Computed values

Formula  Space group  Theory  Result
Y₂Zn₅Al₃  Ibam  r2SCAN meta-GGA  volume-normalised absorption cross-section of a small spherical particle in water over 400–700 nm 13 μm²/μm³; volume-normalised absorption cross-section of a small spherical particle in water over 700–1350 nm 6.4 μm²/μm³
LaNi3Ga4  P4/mmm  r2SCAN meta-GGA  ω_p 5.24 eV; Fermi-surface rms average of v_F 5.44 ×10⁵ m/s; ρλ 10.1 ×10⁻¹⁶ Ω m²; ω_p,min 3.53 eV; ω_p,max 5.91 eV; best-axis ρλ 8.15 ×10⁻¹⁶ Ω m²
Cs₃RbK₂F₆  C2/m  r2SCAN+SOC  energy separation of the spin-split valence bands 0.00 meV; valence-band spin-splitting coefficient α 0.00 eV Å; spin-orbit-induced spin splitting in the conduction band 0.00 meV; SOC-induced spin-splitting parameter α (conduction band) 0.00 eV Å
ScMgGaSn  Pmmm  r2SCAN meta-GGA  V_zz(Sc) 0.46 ×10²¹ V/m²; Sc quadrupolar asymmetry parameter η_Q 0.44; Sc quadrupolar coupling constant C_Q (absolute value) 2.46 MHz; highest ν_NQR(Sc) 0.517 MHz; V_zz(Mg) 0.63 ×10²¹ V/m²; Mg quadrupolar asymmetry parameter η_Q 0.15
Sc₈CuC₄  I4/m  r2SCAN meta-GGA  compression modulus 90 GPa
Ca₆TeSe₅  C2/m  r2SCAN+rVV10  Te 5s PDOS per atom integrated over occupied states 1.8; tellurium 5s band centre (filled states only, valence band top at zero) -9.84 eV; Te 5p PDOS per atom integrated over occupied states 5.4; tellurium 5p band centre (filled states only, valence band top at zero) -1.29 eV; Se 4p PDOS per atom integrated over occupied states 5.4; selenium 4p band centre (filled states only, valence band top at zero) -1.72 eV
BaCaPb  Pnma  r2SCAN meta-GGA  effective mass of holes in the a direction 0.52 mₑ; effective hole mass parallel to b 0.59 mₑ; c-axis hole mass m_h,c 4.0 mₑ
HfZr₃N  Pm3̄m  r2SCAN meta-GGA  real dielectric function ε_1(633 nm) 0.51; ε_2 at 633 nm 19
Sr₃Au₂Al₄  C2/m  r2SCAN meta-GGA  mean atoms-in-molecules (AIM) basin volume for Sr 20.1 Å3; mean atoms-in-molecules (AIM) basin volume for Au 39.8 Å3; mean atoms-in-molecules (AIM) basin volume for Al 24.2 Å3
Sc₄FeAu  C2/c  r2SCAN meta-GGA  ΔH_f -0.30 eV atom⁻¹
CaReF₆  R3̄  r2SCAN meta-GGA  cell volume per atom 16.5 Å³/atom
Rb₃NaMnCl₆  R3̄m  r2SCAN+U+rVV10  m_e* 0.47 mₑ
Ba8IrO2  C2/m  r2SCAN+rVV10  mean atoms-in-molecules (AIM) basin volume for Ba 55.7 Å3; mean atoms-in-molecules (AIM) basin volume for Ir 45.9 Å3; mean atoms-in-molecules (AIM) basin volume for O 19.8 Å3
CaMg₃₀MnO₃₂  P4/mmm  r2SCAN+U  cell volume per atom 9.5 Å³/atom
Na₃MnPu₂Se₆  C2/m  r2SCAN+rVV10  shortest Mn–Se bond length 2.75 Å; shortest Pu–Se bond length 2.86 Å; shortest Na–Se bond length 2.97 Å
C₁₂H₁₈Cl₂N₂O₂  P1̄  r2SCAN+rVV10  average net Bader charge per C atom 0.21 e; average net Bader charge per H atom 0.23 e; average net Bader charge per O atom -1.25 e; average net Bader charge per N atom -1.34 e; average net Bader charge per Cl atom -0.78 e